compound	space group	system	functional	result
Sr₂YOsO₆	P2₁/c	-	r2SCAN meta-GGA	largest altermagnetic splitting between spin-up and spin-down bands 0.05 eV; average altermagnetic (AM) splitting of opposite-spin bands 0.010 eV; E(lowest non-altermagnetic order) − E(lowest altermagnetic order) 0.7 meV per magnetic atom
CrTiO4	P21/c	-	HSE06 hybrid DFT	calculated smallest direct band-gap energy Eg,dir 1.09 eV
half-Heusler ScAuSn	F4̄3m	-	r2SCAN meta-GGA	bulk modulus B 101 GPa
Ho₅Al₂Bi₂	Cmce	(100) surface plane	r2SCAN+rVV10	work function Φ 4.25 eV